r2SCAN run on HfN4Ti2Zr (C2/m), point defect V_Zr^{0}, 32 atoms/cell finished: mean radial displacement of the defect's first coordination shell (positive outward) = 0.051 Å, largest atomic shift in the host crystal = 0.143 Å
PBE+D3 run on laitakarite (Bi4Se3), point defect V_Bi^{0} (next to 6 Se), 28 atoms/cell (remark: doubtful) finished: cell spin magnetic moment = 0.000 Bohr magnetons, maximum atom-resolved spin moment = 0.000 Bohr magnetons